r²SCAN gives yttrium ruthenium oxide (Y₂RuO₅) in No. 12 a calculated band gap of 0.06 eV.

r²SCAN predicts that Sr2FeAuS4 in Pmc21 has a calculated band gap of 0.76 eV.

r²SCAN predicts that lanthanum yttrium titanium oxide (LaYTiO₅) in No. 14 has a calculated band gap of 3.30 eV.

GW (G0W0@HSE06) predicts that cesium barium telluride (Cs₂Ba₂Te₃) in No. 139 has a calculated band gap of 2.77 eV.

HSE06 gives NiCoMnMo₄B₇N₇SeS₇Br₃Cl₃ in No. 147 a calculated band gap of 1.52 eV.

r²SCAN predicts that Cu₆ZnSn intermetallic in No. 187 has a calculated band gap of 0.00 eV.

HSE06 gives KNiMoO₄F in No. 15 a calculated band gap of 4.72 eV.

G0W0 with spin-orbit coupling predicts that LuOCl in P4/nmm has a calculated band gap of 7.17 eV.

DD-RSH-CAM gives P4O10 in I-43m a calculated band gap of 11.83 eV. When P4O10 (amorphous) is measured, the optical gap is 8.6 eV (UV absorption edge).

r2SCAN+rVV10 gives AgCu2Se2 in P21/m a calculated band gap of 0.00 eV.

r²SCAN predicts that SrYGaTe4 in P-1 has a calculated band gap of 0.67 eV.

HSE06 gives barium cobalt sulfide (Ba₄CoS₅) in No. 11 a calculated band gap of 2.04 eV.